Simulation summary

Formula, Symmetry, Case, Method, Result
Sc2Mo2C3, No. 12, spin-orbit: if heavy, r2SCAN, "logarithmic average phonon frequency ω_log in r2SCAN, including any spin-orbit correction 33.3 meV; λ⟨ω²⟩ (r2SCAN, with any SOC correction) 623 meV²"
NbGaAl4, No. 182, spin-orbit: if heavy, r2SCAN, "logarithmic average phonon frequency ω_log in r2SCAN, including any spin-orbit correction 14.7 meV; intrinsic London penetration depth from r²SCAN, with any correction for spin-orbit coupling 93 nm; ξ0 (clean limit, r2SCAN + any SOC correction) 8 nm; r2SCAN Fermi-surface spread of the superconducting gap Δk, including any spin-orbit correction 34 %; λ⟨ω²⟩ (r2SCAN, with any SOC correction) 573 meV²; depairing critical current density in the clean limit 147 MA/cm²"
Al2Ti5N8H2, No. 164, spin-orbit: if heavy, r2SCAN, "logarithmic average phonon frequency ω_log in r2SCAN, including any spin-orbit correction 29.7 meV; intrinsic London penetration depth from r²SCAN, with any correction for spin-orbit coupling 75 nm; ξ0 (clean limit, r2SCAN + any SOC correction) 16 nm; r2SCAN Fermi-surface spread of the superconducting gap Δk, including any spin-orbit correction 29 %; λ⟨ω²⟩ (r2SCAN, with any SOC correction) 1351 meV²"
TiNb3V7Mo, R3m, spin-orbit: if heavy, r2SCAN, "logarithmic average phonon frequency ω_log in r2SCAN, including any spin-orbit correction 18.8 meV; intrinsic London penetration depth from r²SCAN, with any correction for spin-orbit coupling 104 nm; ξ0 (clean limit, r2SCAN + any SOC correction) 14 nm; r2SCAN Fermi-surface spread of the superconducting gap Δk, including any spin-orbit correction 37 %; λ⟨ω²⟩ (r2SCAN, with any SOC correction) 410 meV²; thermodynamic critical field Hc at 0 K 170 mT"
MgAl4Ti5N10, No. 156, spin-orbit: if heavy, r2SCAN, "logarithmic average phonon frequency ω_log in r2SCAN, including any spin-orbit correction 27.7 meV; intrinsic London penetration depth from r²SCAN, with any correction for spin-orbit coupling 86 nm; ξ0 (clean limit, r2SCAN + any SOC correction) 14 nm; r2SCAN Fermi-surface spread of the superconducting gap Δk, including any spin-orbit correction 32 %; λ⟨ω²⟩ (r2SCAN, with any SOC correction) 1352 meV²"
Li3Pd2CuH9, No. 164, spin-orbit: if heavy, r2SCAN, "logarithmic average phonon frequency ω_log in r2SCAN, including any spin-orbit correction 53.8 meV; intrinsic London penetration depth from r²SCAN, with any correction for spin-orbit coupling 41 nm; ξ0 (clean limit, r2SCAN + any SOC correction) 93 nm; r2SCAN Fermi-surface spread of the superconducting gap Δk, including any spin-orbit correction 34 %; λ⟨ω²⟩ (r2SCAN, with any SOC correction) 5664 meV²"
Ti4N3Cl2, No. 164, spin-orbit: if heavy, r2SCAN, "logarithmic average phonon frequency ω_log in r2SCAN, including any spin-orbit correction 25.9 meV; intrinsic London penetration depth from r²SCAN, with any correction for spin-orbit coupling 74 nm; ξ0 (clean limit, r2SCAN + any SOC correction) 70 nm; r2SCAN Fermi-surface spread of the superconducting gap Δk, including any spin-orbit correction 42 %; λ⟨ω²⟩ (r2SCAN, with any SOC correction) 645 meV²"
BaZn2Ga2, I4/mmm, spin-orbit: if heavy, r2SCAN, "logarithmic average phonon frequency ω_log in r2SCAN, including any spin-orbit correction 9.5 meV; intrinsic London penetration depth from r²SCAN, with any correction for spin-orbit coupling 46 nm; ξ0 (clean limit, r2SCAN + any SOC correction) 423 nm; r2SCAN Fermi-surface spread of the superconducting gap Δk, including any spin-orbit correction 27 %; λ⟨ω²⟩ (r2SCAN, with any SOC correction) 96 meV²"
Sc4Mo5C9, No. 187, spin-orbit: if heavy, r2SCAN, "logarithmic average phonon frequency ω_log in r2SCAN, including any spin-orbit correction 24.5 meV; intrinsic London penetration depth from r²SCAN, with any correction for spin-orbit coupling 85 nm; ξ0 (clean limit, r2SCAN + any SOC correction) 3 nm; r2SCAN Fermi-surface spread of the superconducting gap Δk, including any spin-orbit correction 59 %; λ⟨ω²⟩ (r2SCAN, with any SOC correction) 2474 meV²"
Ca2Rh3In, P63/mmc, spin-orbit: if heavy, r2SCAN, "logarithmic average phonon frequency ω_log in r2SCAN, including any spin-orbit correction 12.1 meV; intrinsic London penetration depth from r²SCAN, with any correction for spin-orbit coupling 73 nm; ξ0 (clean limit, r2SCAN + any SOC correction) 2020 nm; λ⟨ω²⟩ (r2SCAN, with any SOC correction) 75 meV²; thermodynamic critical field Hc at 0 K 2 mT"
orthorhombic Mo2C, -, spin-orbit: if heavy, r2SCAN, "logarithmic average phonon frequency ω_log in r2SCAN, including any spin-orbit correction 23.3 meV; intrinsic London penetration depth from r²SCAN, with any correction for spin-orbit coupling 55 nm; ξ0 (clean limit, r2SCAN + any SOC correction) 56 nm; r2SCAN Fermi-surface spread of the superconducting gap Δk, including any spin-orbit correction 29 %; λ⟨ω²⟩ (r2SCAN, with any SOC correction) 765 meV²"
LiNb2Pd, No. 129, spin-orbit: if heavy, r2SCAN, "logarithmic average phonon frequency ω_log in r2SCAN, including any spin-orbit correction 15.6 meV; intrinsic London penetration depth from r²SCAN, with any correction for spin-orbit coupling 58 nm; ξ0 (clean limit, r2SCAN + any SOC correction) 76 nm; r2SCAN Fermi-surface spread of the superconducting gap Δk, including any spin-orbit correction 64 %; λ⟨ω²⟩ (r2SCAN, with any SOC correction) 263 meV²; thermodynamic critical field Hc at 0 K 58 mT"
Nb4C3Cl2, P-3m1, spin-orbit: if heavy, r2SCAN, "logarithmic average phonon frequency ω_log in r2SCAN, including any spin-orbit correction 26.9 meV; intrinsic London penetration depth from r²SCAN, with any correction for spin-orbit coupling 84 nm; ξ0 (clean limit, r2SCAN + any SOC correction) 44 nm; r2SCAN Fermi-surface spread of the superconducting gap Δk, including any spin-orbit correction 50 %; λ⟨ω²⟩ (r2SCAN, with any SOC correction) 970 meV²"
Ti4NbN4, No. 87, spin-orbit: if heavy, r2SCAN, "logarithmic average phonon frequency ω_log in r2SCAN, including any spin-orbit correction 33.2 meV; intrinsic London penetration depth from r²SCAN, with any correction for spin-orbit coupling 65 nm; ξ0 (clean limit, r2SCAN + any SOC correction) 125 nm; r2SCAN Fermi-surface spread of the superconducting gap Δk, including any spin-orbit correction 65 %; λ⟨ω²⟩ (r2SCAN, with any SOC correction) 922 meV²"
Mg2Ni3Cd3, P4/mmm, spin-orbit: if heavy, r2SCAN, "logarithmic average phonon frequency ω_log in r2SCAN, including any spin-orbit correction 10.8 meV; λ⟨ω²⟩ (r2SCAN, with any SOC correction) 49 meV²"
ScGa, No. 221, spin-orbit: if heavy, r2SCAN, "logarithmic average phonon frequency ω_log in r2SCAN, including any spin-orbit correction 14.2 meV; λ⟨ω²⟩ (r2SCAN, with any SOC correction) 81 meV²"
Li2MgB2, R-3m, spin-orbit: if heavy, r2SCAN, "logarithmic average phonon frequency ω_log in r2SCAN, including any spin-orbit correction 45.1 meV; intrinsic London penetration depth from r²SCAN, with any correction for spin-orbit coupling 46 nm; ξ0 (clean limit, r2SCAN + any SOC correction) 475 nm; r2SCAN Fermi-surface spread of the superconducting gap Δk, including any spin-orbit correction 260 %; λ⟨ω²⟩ (r2SCAN, with any SOC correction) 1706 meV²"
SrSi2, No. 164, spin-orbit: if heavy, r2SCAN, "logarithmic average phonon frequency ω_log in r2SCAN, including any spin-orbit correction 22.1 meV; λ⟨ω²⟩ (r2SCAN, with any SOC correction) 187 meV²"
Li3Pd2H7, No. 139, spin-orbit: if heavy, r2SCAN, "logarithmic average phonon frequency ω_log in r2SCAN, including any spin-orbit correction 60.9 meV; intrinsic London penetration depth from r²SCAN, with any correction for spin-orbit coupling 46 nm; ξ0 (clean limit, r2SCAN + any SOC correction) 774 nm; r2SCAN Fermi-surface spread of the superconducting gap Δk, including any spin-orbit correction 53 %; λ⟨ω²⟩ (r2SCAN, with any SOC correction) 4451 meV²"
Sr2Rh, No. 87, spin-orbit: if heavy, r2SCAN, "logarithmic average phonon frequency ω_log in r2SCAN, including any spin-orbit correction 8.9 meV; λ⟨ω²⟩ (r2SCAN, with any SOC correction) 24 meV²"
Li2Pd2H3, No. 123, spin-orbit: if heavy, r2SCAN, "logarithmic average phonon frequency ω_log in r2SCAN, including any spin-orbit correction 35.4 meV; intrinsic London penetration depth from r²SCAN, with any correction for spin-orbit coupling 50 nm; ξ0 (clean limit, r2SCAN + any SOC correction) 96 nm; r2SCAN Fermi-surface spread of the superconducting gap Δk, including any spin-orbit correction 108 %; λ⟨ω²⟩ (r2SCAN, with any SOC correction) 2192 meV²"
PdV2S6, No. 12, spin-orbit: if heavy, r2SCAN, "logarithmic average phonon frequency ω_log in r2SCAN, including any spin-orbit correction 19.0 meV; λ⟨ω²⟩ (r2SCAN, with any SOC correction) 121 meV²"
LaAg3Zn2, No. 191, spin-orbit: if heavy, r2SCAN, "logarithmic average phonon frequency ω_log in r2SCAN, including any spin-orbit correction 8.5 meV; intrinsic London penetration depth from r²SCAN, with any correction for spin-orbit coupling 51 nm; ξ0 (clean limit, r2SCAN + any SOC correction) 642 nm; λ⟨ω²⟩ 57 meV²"
PdBe2, I4/mmm, spin-orbit: if heavy, r2SCAN, "logarithmic average phonon frequency ω_log in r2SCAN, including any spin-orbit correction 21.3 meV; intrinsic London penetration depth from r²SCAN, with any correction for spin-orbit coupling 32 nm; ξ0 (clean limit, r2SCAN + any SOC correction) 295 nm; r2SCAN Fermi-surface spread of the superconducting gap Δk, including any spin-orbit correction 49 %; λ⟨ω²⟩ (r2SCAN, with any SOC correction) 620 meV²"
Li5B6C6, P-31m, spin-orbit: if heavy, r2SCAN, "logarithmic average phonon frequency ω_log in r2SCAN, including any spin-orbit correction 66.0 meV; intrinsic London penetration depth from r²SCAN, with any correction for spin-orbit coupling 72 nm; ξ0 (clean limit, r2SCAN + any SOC correction) 12 nm; r2SCAN Fermi-surface spread of the superconducting gap Δk, including any spin-orbit correction 163 %; λ⟨ω²⟩ (r2SCAN, with any SOC correction) 5034 meV²"
AgGaAl, No. 156, spin-orbit: if heavy, r2SCAN, "logarithmic average phonon frequency ω_log in r2SCAN, including any spin-orbit correction 13.3 meV; intrinsic London penetration depth from r²SCAN, with any correction for spin-orbit coupling 31 nm; ξ0 (clean limit, r2SCAN + any SOC correction) 1165 nm; r2SCAN Fermi-surface spread of the superconducting gap Δk, including any spin-orbit correction 66 %; λ⟨ω²⟩ (r2SCAN, with any SOC correction) 156 meV²"
LiPdH2, P4/mmm, spin-orbit: if heavy, r2SCAN, "logarithmic average phonon frequency ω_log in r2SCAN, including any spin-orbit correction 47.9 meV; intrinsic London penetration depth from r²SCAN, with any correction for spin-orbit coupling 37 nm; ξ0 (clean limit, r2SCAN + any SOC correction) 520 nm; r2SCAN Fermi-surface spread of the superconducting gap Δk, including any spin-orbit correction 145 %; λ⟨ω²⟩ (r2SCAN, with any SOC correction) 2966 meV²"
YNb5C6, No. 12, spin-orbit: if heavy, r2SCAN, "logarithmic average phonon frequency ω_log in r2SCAN, including any spin-orbit correction 23.5 meV; intrinsic London penetration depth from r²SCAN, with any correction for spin-orbit coupling 54 nm; ξ0 (clean limit, r2SCAN + any SOC correction) 36 nm; r2SCAN Fermi-surface spread of the superconducting gap Δk, including any spin-orbit correction 20 %; λ⟨ω²⟩ (r2SCAN, with any SOC correction) 1233 meV²"
TiAl7, No. 129, spin-orbit: if heavy, r2SCAN, "logarithmic average phonon frequency ω_log in r2SCAN, including any spin-orbit correction 25.7 meV; intrinsic London penetration depth from r²SCAN, with any correction for spin-orbit coupling 48 nm; ξ0 (clean limit, r2SCAN + any SOC correction) 5644 nm; λ⟨ω²⟩ (r2SCAN, with any SOC correction) 311 meV²"
TiNb4O5, No. 123, spin-orbit: if heavy, r2SCAN, "logarithmic average phonon frequency ω_log in r2SCAN, including any spin-orbit correction 26.5 meV; intrinsic London penetration depth from r²SCAN, with any correction for spin-orbit coupling 61 nm; ξ0 (clean limit, r2SCAN + any SOC correction) 598 nm; r2SCAN Fermi-surface spread of the superconducting gap Δk, including any spin-orbit correction 104 %; λ⟨ω²⟩ (r2SCAN, with any SOC correction) 415 meV²"
Mg3B5C, No. 187, spin-orbit: if heavy, r2SCAN, "logarithmic average phonon frequency ω_log in r2SCAN, including any spin-orbit correction 65.8 meV; intrinsic London penetration depth from r²SCAN, with any correction for spin-orbit coupling 40 nm; ξ0 (clean limit, r2SCAN + any SOC correction) 170 nm; r2SCAN Fermi-surface spread of the superconducting gap Δk, including any spin-orbit correction 253 %; λ⟨ω²⟩ (r2SCAN, with any SOC correction) 2723 meV²"